DFT results

1. BaP2 (space group P2_1/c, #14): HSE06 + spin-orbit coupling undoped conductivity over relaxation time (600 K) 0.00011 ×10¹⁸ per Ω m s, undoped conductivity over relaxation time (900 K) 0.0078 ×10¹⁸ per Ω m s